Simulation summary

wurtzite GaN [No. 186], As–Fe complex (As_{N}–Fe_{Ga}), charge +2, spin 5/2, about Cs symmetry, nucleus: Fe with 3 N at 1.91 Å and 1 As at 2.32 Å, part of the defect and with the most spin by PBEsol on HSE06 geometries (remark: transition-metal guests' couplings missed their lab check; a state with opposed spins is lower; not HSE06's ground state; not a gapped ground state in this method; the orbital term is left out, and may be large) → isotropic ⁵⁷Fe hyperfine coupling a -7.65 MHz, axial ⁵⁷Fe hyperfine coupling b (A∥ = a + 2b) -2.74 MHz